DFT results

With MACE-MPA-0 (machine-learned potential), we obtain for In₄ZrSc₅ (space group No. 123) (remark: doubtful: it relaxed to a cell whose proportions differ from the given one's by over 8%) an average volume per atom of 22.9 Å^3/atom.

With r2SCAN, we obtain for CdZnAg₄Cu₆ (space group No. 38) an average volume per atom of 14.4 Å^3/atom.

With r2SCAN+D3(BJ), we obtain for Pt₃TeSe₄S (space group No. 8) an average volume per atom of 21.4 Å^3/atom.

Calculations on Hg₅CdS₂Se₂Te₂ (space group No. 5) with PET-OMat-S (machine-learned potential) yield an average volume per atom of 31.3 Å^3/atom.

Calculations on Pd2AuIn2 (space group P4/mbm) with r2SCAN yield an average volume per atom of 18.3 Å^3/atom.

With r2SCAN, we obtain for InGa3P2Sb2 (space group C2) an average volume per atom of 25.5 Å^3/atom.

With PET-MAD-S 1.6 (machine-learned potential), we obtain for Ga₂In₂BAs₅ (space group No. 160) an average volume per atom of 23.1 Å^3/atom.

Calculations on GaInAg₂Y₄ (space group No. 166) with r2SCAN yield an average volume per atom of 24.4 Å^3/atom.

With r2SCAN, we obtain for InCo₂Y₂ (space group No. 127) (remark: doubtful: it relaxed to a cell whose proportions differ from the given one's by over 8%) an average volume per atom of 20.6 Å^3/atom.

Calculations on La2Cu4GeSb3 (space group P-4m2) with r2SCAN yield an average volume per atom of 20.9 Å^3/atom.

Calculations on ZnCaSbH (space group No. 160) with HSE06 yield an average volume per atom of 21.6 Å^3/atom.

With HSE06, we obtain for bismuth oxysulfide (space group No. 58) an average volume per atom of 17.9 Å^3/atom.